Simulation summary

Task: estimate the r²SCAN molecular dynamics result for the recoil ejection of Cu from the surface of initially clean Cu(111) surface with O at a coverage of 4.6 × 10¹⁴ cm⁻² (Cu launched straight out along the surface normal, E_recoil = 6.947 eV, 9×Cu-Cu + 1×Cu-O bonds, 1.10 Å under the highest atom, A = 0.66 nm², T = 0 K, one run).
Answer: outward normal displacement of Cu at t = 104.3 fs 3.54 Å and outward normal displacement of Cu at t = 134.3 fs 4.03 Å